First-principles data

crystal; space group; system; method; remark; result
gaseous MoOFCl⁻; -; doublet, anion of: chlorofluorooxomolybdenum; ωB97X-D3(BJ); -; "harmonic wavenumber (mode 1 of 6 in ascending order) 123 cm-1; harmonic wavenumber (mode 2 of 6 in ascending order) 163 cm-1; harmonic wavenumber (mode 3 of 6 in ascending order) 205 cm-1; harmonic wavenumber (mode 4 of 6 in ascending order) 350 cm-1; harmonic wavenumber (mode 5 of 6 in ascending order) 568 cm-1; harmonic wavenumber (mode 6 of 6 in ascending order) 1040 cm-1"
second activated complex formed as H3PO4 splits the gallium–nitrogen bond of GaCl2(H2O)-NH2 (a cluster mimicking GaN) in aqueous solution; -; "3 further explicit waters, etchant at 1 mol/L, a path on which the metal first binds the new group; at this point: Ga-N breaks"; B3LYP-D4/C-PCM; -; "Ga-N distance (bond to the leaving group) 2.886 Å; magnitude of the imaginary frequency 142 cm-1"
corundum (Al2O3); -; hydrogen in an interstitial position adjacent to chlorine on the oxygen site, charge 0, C1 symmetry, local vibrational mode: the 2nd highest of 3, a bend or wag of H across its bonds to Al and Al; HSE06 at r2SCAN's lattice; -; harmonic wavenumber (80-site cell, one k-point) 1317 cm-1
reaction Ti(CH3CH(CH3)O)2(NH2)* + H* → Ti(CH3CH(CH3)O)(NH2)* + CH3CH(CH3)OH* on N/Ti-terminated TiN(100); -; -; RPBE//rev-vdW-DF2; "the saddle is only one stage's, and another may be higher; DFT didn't follow the whole path"; activation barrier from the separately adsorbed reactants 1.36 eV
CuAu-ordered Ga0.5Al0.5As; -; silicon in an interstitial position, atomically ordered alloy; r2SCAN with HSE06 band edges; a lower state may be missing; "transition level above valence band (+2/0) 0.89 eV; transition level below conduction band (+2/0) 0.95 eV"
gas-phase dissociative ionization e⁻ + SeMeBr → SeBr⁺ + CH3 + 2 e⁻; -; -; B2GP-PLYP-D3(BJ)//ωB97X-D3(BJ); not checked against measurements; thermochemical threshold energy at 0 K 11.53 eV
fourth transition state in the aqueous cleavage of the Si-N bond of Si(NHSiH3)(OH)2-NHSiH3 (a cluster model of silicon nitride) by water (helped by H3PO4); -; "3 further explicit waters, etchant at 1 mol/L, associative path; at this point: Si-N breaks"; B3LYP-D4/C-PCM; -; "Si-N distance (bond to the leaving group) 2.601 Å; magnitude of the imaginary frequency 71 cm-1"
the sublimation 2 CdCl2(s) → Cd2Cl4(g); -; layered structure, space group R-3m, 1 formula unit per primitive cell; PBE0-D4//rev-vdW-DF2; the same calculation in rev-vdW-DF2 missed its lab check on differences between like compounds; "static sublimation energy (no vibrations) 264.7 kJ/mol; sublimation enthalpy at 298 K 260.0 kJ/mol"
elementary step SiH3OCH(CH3)2* → SiH2OCH(CH3)2* + H* over the silicon-terminated (021) facet of C49-phase TiSi2 (axis convention a < c < b); -; -; harmonic transition-state theory on optB88-vdW//rev-vdW-DF2; "the same calculation in rev-vdW-DF2 missed its lab check on barriers; the barrier may be too low, as DFT didn't follow the whole path"; "log10 of the forward rate constant in s⁻¹ (200 °C) 10.3; log10 of the forward rate constant in s⁻¹ (300 °C) 10.6; log10 of the forward rate constant in s⁻¹ (400 °C) 10.8; log10 of the backward rate constant in s⁻¹ (300 °C, per site at unit coverages) 3.2; log10 of the reaction probability per collision from the gas (300 °C) -1.3"
adsorbed CH2 on the Si0.5Ge0.5(100)-2×1 surface with singly H-terminated dimers (one H per dimer atom); -; coverage 0.82 per nm², reacted: CH3 (with H from the surface, on Si); HSE06-D3//r2SCAN+rVV10; "not checked against measurements; one random arrangement of the alloy; other products may be lower"; reactive adsorption energy from the gas (negative if exothermic) -4.99 eV
amorphous InGaZnO_x (In/Ga/Zn molar ratio 1/4/1); -; "O atom (neighbours Ga at 1.86 Å (which has 4 O), Ga at 2.02 Å (6 O), Ga at 2.13 Å (5 O), Ga at 2.20 Å (4 O); 2.82 Å from the defect) at an O vacancy holding two H (charge 0; as two H on metals; the missing O was bonded to 1 In and 2 Ga; nearest metals Ga at 2.1 Å, Ga at 2.4 Å, In at 2.5 Å, Ga at 2.9 Å and Ga at 3.3 Å)"; r²SCAN; "not checked against measurements; a learned potential made the glass; with the core hole its sign may differ"; "initial-state O 1s binding-energy shift (relative to its element's mean in the defect-free film) 0.05 eV; initial-state O 1s binding-energy shift (relative to the same atom without the defect) 0.58 eV"
wurtzite GaN; P63mc; interstitial Zn, in the lowest form on its migration path; HSE; "a rival form or path lies close; not checked against measurements"; "lowest principal value of the elastic dipole (positive if it expands the crystal) (charge +2, Fermi level at the valence band top) 11.5 eV; middle principal value of the elastic dipole (positive if it expands the crystal) (charge +2, Fermi level at the valence band top) 17.7 eV; highest principal value of the elastic dipole (positive if it expands the crystal) (charge +2, Fermi level at the valence band top) 17.7 eV"
Ru; -; lattice vacancy; RPBE; the same calculation in PBEsol missed its lab check; "lowest principal value of the elastic dipole (positive if it expands the crystal) -8.0 eV; middle principal value of the elastic dipole (positive if it expands the crystal) -7.5 eV; highest principal value of the elastic dipole (positive if it expands the crystal) -7.5 eV"
post-perovskite IrNaO3; -; r2SCAN-optimized geometry with lattice parameters a < c < b; HSE; -; ballistic conductance per area (across the (111) plane) 0.644 ×10¹⁵ S/m²
gaseous ZnCl(hfac); -; name: chloro(hexafluoroacetylacetonato)zinc; binary-encounter-Bethe (BEB) theory on Hartree-Fock orbitals with an ωB97M-V threshold; not checked against measurements; "peak total electron-impact ionization cross section 19.5 Å²; electron energy at the peak of the ionization cross section 108 eV"
Os; P63/mmc; Ga substituting for Os at the I2 intrinsic stacking fault on (0001); PBEsol on r2SCAN geometries; "not checked against measurements; the reference site may not be converged"; segregation energy (on the site nearest the fault plane, negative if bound) -0.583 eV
Mo5Si3; I4/mcm; (110) surface, outer planes as cut: Mo2/Mo2Si2/Mo2/Si at depths of 0.0/1.4/2.7/3.6 Å, axes: 9.7 × 9.7 × 4.9 Å; rev-vdW-DF2; not checked against measurements; work function 4.07 eV
B20 PtAl; P213; r2SCAN structure; LAK + Boltzmann transport with a constant mean free path; the same calculation in r2SCAN missed its lab check; ordinary weak-field Hall coefficient at 295 K (negative if electron-like) 15.3 ×10⁻¹⁰ m³/C
FE KNbO3 (tetragonal, P4mm, (001) orientation) contacted on both sides by TiN(001) electrodes shorted together; -; 17 cation planes thick, ending in NbO2, rock-salt TiN strained to fit the film, abrupt single-domain model; r2SCAN+rVV10; "not checked against measurements; the electrode is strained by up to 6.0%; sensitive to the k-mesh; carriers spilled into the film in r2SCAN+rVV10, so barriers and fields reflect a pinned band edge, not the interface"; electric displacement field in the film's middle 32.5 μC/cm²
hydroxylated anatase TiO2(001), with 4.7 terminal OH per nm²; -; reaction O-H* + HfCl4 → O-HfCl3* + HCl (first ligand exchange), 1.28 nm² cell; r2SCAN+rVV10; -; "H-Cl distance at the transition state (a bond that the reaction forms) 1.57 Å; Hf-O distance at the transition state (a bond that the reaction forms) 2.09 Å; O-H distance at the transition state (a bond that the reaction breaks) 1.19 Å; Hf-Cl distance at the transition state (a bond that the reaction breaks) 3.28 Å; lower bound on the transition state's imaginary frequency 137 cm-1"
CO2 on CH3-terminated Si(111), all top-layer Si dangling bonds capped by CH3; -; adsorbed as the whole molecule, 0.87 per square nanometre; HSE06-D3//r2SCAN+rVV10; "not checked against measurements; at best metastable, as a reacted form is lower in r2SCAN+rVV10"; adsorption energy (negative if bound) -0.14 eV
gas-phase dissociative electron attachment e⁻ + TiCpBr → TiBr + Cp⁻; -; -; CCSD(T)//ωB97X-D3(BJ); not checked against measurements; thermochemical threshold energy at 0 K 3.10 eV
cubic diamond (C); -; migration of the chlorine interstitial, path: the lowest for long-range travel, charge +1; GGA-PBEsol; the same calculation in r2SCAN missed its lab check; "lowest principal value of the saddle's elastic dipole less the ground state's orientation average (positive if it expands the crystal) -22.6 eV; middle principal value of the saddle's elastic dipole less the ground state's orientation average (positive if it expands the crystal) -5.2 eV; highest principal value of the saddle's elastic dipole less the ground state's orientation average (positive if it expands the crystal) 27.4 eV"
β-Si3N4; P63/m; phosphorus on the silicon site, M_tot = 0 μ_B at q = +1, M_tot = 1 μ_B at q = 0; HISS; one charge is never the lowest (negative U); "mass-weighted displacement ΔQ between the charge states (+1/0) 1.99 amu^½ Å; largest displacement of an atom between the charge states (+1/0) 0.24 Å"
P21/c Hf0.5Zr0.5O2 with 3.12% of the cations replaced by Ca, charge-balanced by O vacancies at 1.56% site concentration; -; on a (111) polar-phase template at +3% epitaxial strain, in its own energetically favored orientation, one Zr16Hf15CaO63 quasirandom configuration; HSE06 on r2SCAN+rVV10 geometries; not checked against measurements; "highest filled level relative to the polar Pca21 film's (aligned at the anions) -0.13 eV; lowest empty level relative to the polar Pca21 film's (aligned at the anions) -0.12 eV"
β-Ga2O3; C2/m; Ti on Ga's site next to interstitial O, in its lowest form at each charge; HSE; "it may have changed its form; not checked against measurements"; change in formation energy at +2% biaxial strain in the (001) plane (charge +1, Fermi level at the valence band top) -175 meV
bixbyite In2O3; Ia-3; manganese on the indium site, charge +1, spin 3/2, on the In site with 6 O at a mean 2.18 Å, about S6 symmetry, nucleus: O with 4 In at 2.11 to 2.23 Å, 4.02 Å from the atom with the most spin, mean of 6 alike; HSE; -; "isotropic ¹⁷O hyperfine coupling a -0.38 MHz; axial ¹⁷O hyperfine coupling b (A∥ = a + 2b) -0.23 MHz; quadrupole coupling eQVzz/h of ¹⁷O 1.66 MHz; field-gradient asymmetry η 0.56; net spin on the atom (in its Voronoi cell) 0.000 electrons"
amorphous SiO2 with an OH coverage of 4.1 nm⁻²; -; etch step (*O)3SiF + HF(g) + H2O(g) → (*O)2SiF2 + *OH + H2O(g) (HF breaking the Si-O back bond, with H2O as the proton's relay), one Si at the site coordinated before the step to F at 1.59 Å and O at 1.60, 1.62 and 1.63 Å, 1.45 nm² simulation cell; transition-state theory on ωB97M-V//r2SCAN+rVV10; "r2SCAN+rVV10 missed its lab check on barriers; a higher saddle may lie on the way; one patch of a glass that a learned potential made; one site of one small amorphous model; the reference surface relaxed to a lower form; the surface is metastable, as it has a lower form"; "log10 of the rate constant of crossing the barrier in s⁻¹ (from the adsorbed state, 25 °C) -0.2; log10 of the rate constant of crossing the barrier in s⁻¹ (from the adsorbed state, 250 °C) 4.7; log10 of the rate constant of crossing the barrier in s⁻¹ (from the adsorbed state, 600 °C) 7.3"
rutile TiO2; -; (111) film strained 50% of the way to the lattice of MoO2, space group C2/c, the ideal rutile cell's axes a ≤ b; DFT-LDA; "the same calculation in r2SCAN+rVV10 missed its lab check; r2SCAN+rVV10 missed a lab check of how strain shifts anatase's soft mode; undoped rutile TiO2 comes out much too soft"; "soft-mode frequency along a 110 cm-1; soft-mode frequency along b 110 cm-1; soft-mode frequency along c 90 cm-1; soft-mode share of the ionic permittivity along a 0.24; soft-mode share of the ionic permittivity along b 0.24; soft-mode share of the ionic permittivity along c 0.44"
amorphous Si28B6P4O75 (BPSG, 3 B : 2 P : 14 Si); -; reaction P-O + HF → P-F + H-O of one molecule with one P-O bond, one typical scissile bond of 1.57 Å, first coordination shell of the attacked P: 4 O, of the leaving O: 1 P and 1 Si subtending 134°; r2SCAN+rVV10; "barely checked against measurements; the glass is a bond-switching model; other bonds change too; probably about 0.2 eV too low, to judge by coupled cluster on molecules; the highest of 2 saddles; the H passes by way of another atom; a higher saddle may lie on the way"; "transition-state energy (relative to the free gas and the empty glass) 0.86 eV; activation barrier (from the molecule's lowest state beside the bond) 1.52 eV"
MoSi2; I4/mmm; substrate-free layer, 0.78 nm thick, parallel to the (001) plane, 6-atomic-layer slab, Si-terminated on both sides, unrelaxed spacing of 1.29 Å to the subsurface Mo layer, ordered N adlayer of 9.7 atoms/nm² on the top surface; r²SCAN; this method missed its lab check on elements' work functions; work function (mean of the top and bottom faces) 4.59 eV
ZnGaInO4; P2/m; chromium on the gallium site, cation-ordered structure, lowest-energy configuration for each charge state; HSE; not checked against measurements; "transition level above valence band (+2/+1) 0.44 eV; pressure coefficient of the transition level's height above the valence band (+2/+1) -25 meV/GPa; pressure coefficient of the transition level's depth below the conduction band (+2/+1) 48 meV/GPa"